First-principles data

compound & symmetry & theory & V/N [Å3/atom] \\
\hline
Ge₇C & P3m1, trigonal & PET-OMat-S (machine-learned potential) & 20.9 \\